## Al1 O4 Ta1(110) surface (space group #13)
r²SCAN results
surface energy per unit area: 1.4 J/m^2

## CaLa2TiO6 (space group R-3), (11-20) surface
r²SCAN results
remark: perhaps lowered by a distortion
surface energy per unit area: 0.9 J/m^2